Crystal & System & Method & Remark & TS Ru···C distance (bond cleavage) [Å] & Imaginary frequency of the transition state (magnitude, rigid slab) [cm^-1] & Transition-state net Bader charge of the adsorbate [e] & Zero-point energy correction to the forward activation energy [eV] \\
\hline
step Ru(acac)2(CO)$_2$* → Ru(acac)(CO)$_2$* + acac* on an Ru(0001) slab carrying 13.2 preadsorbed Al per nm² & 1.59 nm² cell, acac: acetylacetonate & rev-vdW-DF2 & the surface itself rearranges; the search may have missed a lower arrangement of the layer & 3.16 & 58 & -5.38 & -0.04 \\
reaction Ru(chd)* → Ru* + chd* on Al/Ru-terminated RuAl(110) & chd: 1,3-cyclohexadiene & rev-vdW-DF2 & - & 2.86 & 49 & -0.97 & -0.07 \\